With DFT-HSE06, we obtain for ZrTi3N2 (Amm2) an electronic DOS in a window of about ±0.2 eV centered on the Fermi energy of 0.364 states/eV per atom.

With optPBE-vdW, we obtain for MgScPd4Ga2 intermetallic (R-3m) an electronic DOS in a window of about ±0.2 eV centered on the Fermi energy of 0.415 states/eV per atom.

With HISS, we obtain for the (1 1 0) surface of Au5Cu intermetallic (P4/mmm) (thickness t = 8.1 Å) an electronic DOS in a window of about ±0.2 eV centered on the Fermi energy of 0.241 states/eV per atom.

With DFT-r2SCAN, we obtain for the (100) surface of Y4CS3 (I4/mmm) (13.4 Å film) an electronic DOS in a window of about ±0.2 eV centered on the Fermi energy of 0.351 states/eV per atom.

With DFT-HSE06, we obtain for the (0 1 0) surface of Mg3Ag2Ga9 intermetallic (C2/m) (thickness t = 9.6 Å) (remark: doubtful) an electronic DOS in a window of about ±0.2 eV centered on the Fermi energy of 0.330 states/eV per atom.

With vdW-DF-cx, we obtain for a film with its surfaces parallel to the (001) planes of PtCu2 intermetallic (about 11 Å thick, with silver in place of the outermost copper) (remark: doubtful) an electronic DOS in a window of about ±0.2 eV centered on the Fermi energy of 0.461 states/eV per atom.

Calculations on the (110) surface of Y5Au4Al (P4/mmm) (7.5 Å film) with DFT-r2SCAN (remark: doubtful) yield an electronic DOS in a window of about ±0.2 eV centered on the Fermi energy of 0.724 states/eV per atom.

With DFT-r2SCAN, we obtain for a (100) film of Zr2Ge (about 8 Å thick) an electronic DOS in a window of about ±0.2 eV centered on the Fermi energy of 1.145 states/eV per atom.

With r2SCAN+SOC, we obtain for Y5Ru4Ga intermetallic (P4/mmm) (remark: doubtful) an electronic DOS in a window of about ±0.2 eV centered on the Fermi energy of 0.633 states/eV per atom.

With optB88-vdW, we obtain for a film with its surfaces parallel to the (10-10) planes of TiPdIn intermetallic (about 8 Å thick, with zinc in place of the outermost indium) an electronic DOS in a window of about ±0.2 eV centered on the Fermi energy of 1.324 states/eV per atom.

With DFT-HSE06, we obtain for a film with its surfaces parallel to the (10-10) planes of Zr6CO2 (~15 Å thick, indexed on the ordered crystal's axes, outermost O replaced by S) an electronic DOS in a window of about ±0.2 eV centered on the Fermi energy of 0.593 states/eV per atom.

With v2-sregTM, we obtain for the (0 0 1) surface of Ti2Mo6Al intermetallic (C2/m) (thickness t = 9.6 Å) an electronic DOS in a window of about ±0.2 eV centered on the Fermi energy of 0.855 states/eV per atom.